Calculated properties

Crystal  Space group  System  Theory  Nearest-neighbor distance averaged over all atoms [Å]  Shortest Mg nearest-neighbour distance [Å]  Maximum distance from Mg to its first-shell neighbors [Å]
Ca₃MgSr₂Ba₆  Imm2, #44  uniaxial ε_[100] = +1.5%, ε⊥ = 0  r2SCAN meta-GGA  3.964  3.796  4.093